DFT results

interstitial N near the interface of SiO2 on Si3N4, 1.1 Å into the amorphous SiO2 from interface 2, bonded to 1 N + 1 Si at charge +1, bonded to 3 Si at charge -3 by DFT (r2SCAN) (remark: one site in one model; shallow levels aren't counted; includes a wider rearrangement of the stack; the defect moves or rebonds away from this site; its depth differs with its charge) → stable charge with the Fermi level at the VBM of amorphous Si3N4 1 e, stable charge with the Fermi level at the CBM of amorphous Si3N4 -3 e